Formula  Symmetry  System  measured  Functional  Remark  Specific surface energy [J/m²]
PdNiGeSi  Pmm2  (110) surface, 4.6 Å film  -  GGA-PBEsol  -  0.96
O5Ta2(010) slab  Pmmn  d_slab = 13.0 Å  -  SevenNet-l3i5 (machine-learned potential)  -  0.67
baddeleyite-type NOTa(001) slab  -  d_slab = 10.1 Å  -  LAK  doubtful: it includes the strain energy of another functional's geometry  1.58
zinc-blende MgSe  F-43m  (110) surface, 16.8 Å film  -  GGA-PBEsol  -  0.50
GaAlN2  Pmn21  (100) surface, 9.5 Å film  -  PBEsol+D3  doubtful: it includes the strain energy of another functional's geometry  2.40
Cd2SeTe  P4/nmm  (100) surface, 4.2 Å film  -  GGA-PBEsol  -  0.34
ordered AlP0.5Sb0.5(11-20) slab  R3m  d_slab = 16.6 Å  -  GGA-PBEsol  doubtful: it includes the strain energy of another functional's geometry  0.61
MnO4Ru(010) slab  Cmmm  d_slab = 12.8 Å  -  GGA-PBE  doubtful: the run may have ended in a false, metastable or unconverged electronic or spin state  0.80
GeN4SiSn(100) slab  P2_1/m  d_slab = 14.2 Å  -  PBE+D3(BJ)  doubtful: it includes the strain energy of another functional's geometry  2.02
Al3Cu2Ni2(001) slab  C2/m  d_slab = 17.6 Å  -  MACE-MPA-0 (machine-learned potential)  -  1.77
ordered Si1.5Ge0.5C(010) slab  Cc  d_slab = 5.1 Å  -  PET-OMat-S (machine-learned potential)  -  1.25
Co2HfSi2W(010) slab  Pmc2_1  d_slab = 14.1 Å  -  GGA-PBE  -  2.74
BiO2Y2(101) slab  I4/mmm  d_slab = 11.1 Å  -  r²SCAN  -  0.99
CoIr(11-20) slab  R-3m  d_slab = 6.7 Å  -  SevenNet-l3i5 (machine-learned potential)  not the ground state  3.44
TiVO4  Cmmm  (010) surface, 13.2 Å film  -  vdW-DF2  doubtful: it includes the strain energy of another functional's geometry  0.42
cubic double perovskite Ba2NbO6Y(110) slab  -  d_slab = 6.0 Å  -  r2SCAN+rVV10  -  1.52
BeCo2Ti(110) slab  Fm-3m  d_slab = 3.9 Å  -  MACE-MPA-0 (machine-learned potential)  -  2.14
GeNiPtSi(100) slab  Pmn2_1  d_slab = 3.5 Å  -  PET-OMat-S (machine-learned potential)  -  1.01
PbSb2O6-type CaO6Sb2(11-20) slab  P-31m  d_slab = 5.3 Å  -  PET-MAD-S 1.6 (machine-learned potential)  -  1.41
β1-NiZn(110) slab  -  d_slab = 7.7 Å  -  WC  doubtful: it includes the strain energy of another functional's geometry  1.92
C5Ta4Zr(100) slab  C2/m  d_slab = 18.3 Å  -  GGA-PBEsol  -  3.87
LiSn(110) slab  P2/m  d_slab = 8.1 Å  -  LDA  doubtful: it includes the strain energy of another functional's geometry  0.64
MoNb(100) slab  Cmmm  d_slab = 6.5 Å  -  GGA-PBE  -  3.14
hcp Al(10-10) slab  -  d_slab = 9.8 Å  Al (fcc, Fm-3m): mean surface energy = 1.169 J/m² (polycrystal, ultrasonic measurement)  GGA-PBE  -  0.82